Simulation summary

hybrid DFT (HSE06) gives a (100) slab of LuZnSn2 (about 8 Å thick, with Sc for the outermost Lu) an electron work function of 4.1 eV.
r²SCAN+rVV10 gives MoV3Se8 (Pm) a density of states N(E) averaged over approximately EF ± 0.4 eV of 0.281 states/eV per atom, a spin polarization ratio near the Fermi energy of -14.75 % and a highest spin moment of any atom of 1.101 Bohr magnetons.
DFT (r2SCAN) gives LaTiNi2Ge2(11-20) (P-3m1, #164) (8.2 Å film) a surface energy γ of 1.7 J/m2.
DFT (r2SCAN) predicts that Cd substituting for Zn (next to 4 S) in Mg2Zn2S3Se (R3m) (1 in 8) has a substitution energy of 0.3 eV.
DFT (r2SCAN) gives YPt3As(100) (I4mm, #107) (8.0 Å film) an average nearest-neighbor distance ⟨dNN⟩ of 2.495 Å, a film thickness (nucleus to nucleus) of 7.020 Å and a minimum distance between any two atoms of 2.346 Å.
hybrid DFT (HSE06) gives Pd2Au (I4/mmm, #139) a density of states N(E) averaged over approximately EF ± 0.4 eV of 0.739 states/eV per atom.
HISS gives Co5Pd3(11-20) (P3m1, #156) (3.9 Å film) a calculated Eg of 0.0 eV.
r²SCAN+D3(BJ) predicts that a sheet of Zr2VS4Te2 (Cm) (1 layer) has a density of states N(E) averaged over approximately EF ± 0.2 eV of 0.310 states/eV per atom, a spin polarization ratio near the Fermi energy of 64.85 % and a highest spin moment of any atom of 1.510 Bohr magnetons.
vdW-DF2 gives Pd4Te(001) (P-42_1c, #114) (5.7 Å film) a density of states N(E) averaged over approximately EF ± 0.2 eV of 0.814 states/eV per atom.
optB88-vdW gives Sn5Ge5Si2 (Cm) a density of states N(E) averaged over approximately EF ± 0.4 eV of 0.083 states/eV per atom.
DFT (r2SCAN) predicts that SrPbTi2O6 (C2/m, #12) has a calculated largest Eg near the Fermi energy of 2.996 eV and a calculated energy gap between occupied and unoccupied states of 2.996 eV. Measurements on Pb0.5Sr0.5TiO3 (alloy) find an optical gap of 3.55 eV (film).
hybrid DFT (HSE06) gives a Te atom occupying an As lattice site (TeAs) in chalcopyrite ZnSiAs2 (1 in 16) a calculated largest Eg near the Fermi energy of 1.439 eV and a calculated energy gap between occupied and unoccupied states of 0.000 eV. Experimentally, undoped ZnSiAs2 (chalcopyrite, I-42d) has a band gap of 1.74 eV (298 K, pseudodirect).
DFT-PBEsol gives Ti5Co4Al(101) (P4/mmm, #123) (8.5 Å film) an average nearest-neighbor distance ⟨dNN⟩ of 2.467 Å, a film thickness (nucleus to nucleus) of 7.720 Å and a minimum distance between any two atoms of 2.347 Å.
MACE-MPA-0 (machine-learned potential) gives a neutral Xe interstitial defect (Xe(i)) in filled skutterudite BaOs4Sb12 (34-atom cell, from the pure elements) (remark: doubtful: the cell, or its vacuum, may be too small for this result) a defect formation energy of 3.3 eV.
SOGGA11 predicts that a neutral Cu vacancy (10-fold site) in Co3Cu3Al8 (P-1) (28-atom cell, from the pure elements) (remark: doubtful: it includes the strain energy of another functional's geometry) has a defect formation energy of 0.4 eV.
DFT (r2SCAN) gives ordered Ta0.5Nb2.5W (I4/mmm, #139) a calculated Eg of 0.0 eV.
DFT-PBEsol gives Ga4BP5 (R3m, #160) a calculated largest Eg near the Fermi energy of 0.657 eV and a calculated energy gap between occupied and unoccupied states of 0.657 eV.
MACE-MPA-0 (machine-learned potential) predicts that an Al atom occupying a B lattice site (AlB) in Pt3B (P6_322, #182) (1 in 6) has a substitution energy of 0.3 eV.
DFT (r2SCAN) gives a Hf atom occupying a Sc lattice site (HfSc) (15-fold site) in Sc2Ni12P7 (P-6, #174) (1 in 4) a density of states N(E) averaged over approximately EF ± 0.4 eV of 0.494 states/eV per atom.
DFT-PBEsol predicts that Eu2O2S(11-20) (P-3m1, #164) (5.8 Å film) has an electron work function of 4.0 eV.
GW (G0W0@r²SCAN) gives YRhZn4 (F-43m, #216) a calculated largest Eg near the Fermi energy of 0.800 eV and a calculated energy gap between occupied and unoccupied states of 0.800 eV.
N12 predicts that BaCu2P4(010) (Fddd, #70) (12.6 Å film) has an electron work function of 3.3 eV.
DFT-PBEsol gives K2MnF5 (P4/mmm, #123) (remark: not the ground state) a ΔHf of -2.7 eV atom⁻¹.
DFT (r2SCAN) predicts that neutral antisite Ga on the Cu sublattice (GaCu) in YCu4Ga8 (C2/m, #12) (26-atom cell, from the pure elements) has a defect formation energy of 1.2 eV.
hybrid DFT (HSE06) predicts that rock-salt NpTe(110) (10.8 Å film) (remark: doubtful: it includes the strain energy of another functional's geometry) has a surface energy γ of -0.3 J/m2.
HSE06+D3(BJ) predicts that an Au atom occupying an In lattice site (AuIn) in Bi2Te3-type In2Te3 (R-3m, #166) (12.5% Au) has a density of states N(E) averaged over approximately EF ± 0.4 eV of 0.303 states/eV per atom.
SevenNet-l3i5 (machine-learned potential) predicts that Cs2AgCuBr6 (I4/mmm) has a cell volume per atom of 34 A^3/atom.
DFT-PBEsol predicts that the (101) surface of ThAsS (P4/nmm) (10.7 Å film) has an electron work function of 4.1 eV.
DFT (r2SCAN) predicts that a neutral Ba vacancy (3-fold site) in Ba2GeNAs (P21/m) (40-atom cell, from the pure elements) has a defect formation energy of 3.8 eV.
DFT (r2SCAN) gives O substituting for N (site 1 of 2) in Ti4InN3 (P63/mmc) (16.7% O) an a of 3.027 Å, a lattice parameter c of 23.94 Å, an average distance from the impurity site to the 6 nearest atoms of 2.211 Å and a volume change per atom of 0.516 %.
HSEsol predicts that an ultrathin sheet of HfSnSe4 (P2_1/m, #11) (1 layer) has a calculated Eg (direct) of 1.745 eV.
DFT (LDA) gives ordered Sn0.5Ge0.5Sb2Te4 (C2/m, #12) (remark: doubtful: the gap is so narrow that the bands may be inverted) an effective mass of electrons of 0.11 mₑ.